First-principles data

| formula | symmetry | theory | result |
|---|---|---|---|
| monoclinic Sc₃Ag₂In₄ | C2/m, monoclinic | r²SCAN | resistivity–mean free path product along the worst axis 21.0 ×10⁻¹⁶ Ω m²; current spin polarisation P -6 % |
| tetragonal LaPd₄In₆ | I4̄2m, tetragonal | r²SCAN | resistivity–mean free path product along the worst axis 37.7 ×10⁻¹⁶ Ω m² |
| monoclinic Y₆Sn₂SbSe₃ | C2/m, monoclinic | r2SCAN+rVV10 | resistivity–mean free path product along the worst axis 39.4 ×10⁻¹⁶ Ω m² |
| Rh3As2 | P21/m | r²SCAN | resistivity–mean free path product along the worst axis 28.4 ×10⁻¹⁶ Ω m² |
| rhombohedral ScB₉N | R3̄m, rhombohedral | r²SCAN | resistivity–mean free path product along the worst axis 55.7 ×10⁻¹⁶ Ω m² |
| tetragonal Sr₅Al₂Bi | I4/mcm, tetragonal | r²SCAN | resistivity–mean free path product along the worst axis 85.7 ×10⁻¹⁶ Ω m²; current spin polarisation P 1 % |
| Zr4FePt | I422 | r²SCAN | resistivity–mean free path product along the worst axis 24.8 ×10⁻¹⁶ Ω m²; current spin polarisation P 7 % |
| trigonal TaV₃Ga₂C₂ | P3m1, trigonal | r²SCAN | resistivity–mean free path product along the worst axis 28.2 ×10⁻¹⁶ Ω m²; current spin polarisation P -2 % |
| Pd8BiSb2 | P-1 | r²SCAN | resistivity–mean free path product along the worst axis 30.2 ×10⁻¹⁶ Ω m² |
| tetragonal Hf₂CrPd | P4/mmm, tetragonal | r²SCAN | resistivity–mean free path product along the worst axis 11.4 ×10⁻¹⁶ Ω m²; current spin polarisation P 9 % |
| tetragonal Rh₂TiAl | I4/mmm, tetragonal | r²SCAN | resistivity–mean free path product along the worst axis 86.8 ×10⁻¹⁶ Ω m² |
| rhombohedral Mg₁₆WAl₁₂ | R3m, rhombohedral | r²SCAN | resistivity–mean free path product along the worst axis 32.4 ×10⁻¹⁶ Ω m² |
| tetragonal Ta₅GaGe₂ | I4/mcm, tetragonal | r²SCAN | resistivity–mean free path product along the worst axis 20.9 ×10⁻¹⁶ Ω m² |
| tetragonal Pd₂Cu | I4/mmm, tetragonal | r²SCAN | resistivity–mean free path product along the worst axis 10.3 ×10⁻¹⁶ Ω m² |
| tetragonal Hf₂TiP₂ | P4/mbm, tetragonal | r²SCAN | resistivity–mean free path product along the worst axis 30.2 ×10⁻¹⁶ Ω m² |
| orthorhombic RhSn₂ | Cmce, orthorhombic | r²SCAN | resistivity–mean free path product along the worst axis 72.2 ×10⁻¹⁶ Ω m² |
| tetragonal Mg₅AlSn₄ | P4/mmm, tetragonal | r²SCAN | resistivity–mean free path product along the worst axis 15.3 ×10⁻¹⁶ Ω m² |
| hexagonal LaPtCu | P6̄m2, hexagonal | r²SCAN | resistivity–mean free path product along the worst axis 22.3 ×10⁻¹⁶ Ω m² |
| tetragonal Ba₈Bi₄O₃ | I4/mmm, tetragonal | r2SCAN+rVV10 | resistivity–mean free path product along the worst axis 243 ×10⁻¹⁶ Ω m² |
| Sr11Zn4In9 | Cmmm | r²SCAN | resistivity–mean free path product along the worst axis 63.0 ×10⁻¹⁶ Ω m² |
| monoclinic Y₄Au₂In₅ | P2/m, monoclinic | r²SCAN | resistivity–mean free path product along the worst axis 27.1 ×10⁻¹⁶ Ω m² |
| La3Al3Sn2 | Cmcm | r²SCAN | resistivity–mean free path product along the worst axis 34.6 ×10⁻¹⁶ Ω m² |
| monoclinic Ag₂IrF₈ | C2/m, monoclinic | r2SCAN+rVV10 | resistivity–mean free path product along the worst axis 323 ×10⁻¹⁶ Ω m²; current spin polarisation P -100 % |
| tetragonal Y₅Ni₂Bi | I4/mcm, tetragonal | r²SCAN | resistivity–mean free path product along the worst axis 31.6 ×10⁻¹⁶ Ω m² |